Computed values

Formula; Symmetry; Theory; Volume [Å³/atom]
half-Heusler HfCoBi; F-43m; MACE-MPA-0 (machine-learned potential); 20